DFT results

Within LAK on r2SCAN+rVV10 geometries, 2H-MoTe2 (P63/mmc) with As on 1.56% of the Te sites (4.1×10²⁰ cm⁻³) (bulk layered crystal, periodic array of neutral dopants, at the undoped r2SCAN+rVV10 lattice, no spin-orbit coupling) (remark: not checked against measurements) is found to have an As character of the CBM of 0.2 % and a CBM exchange splitting ΔEex (minority − majority) of 0.012 eV.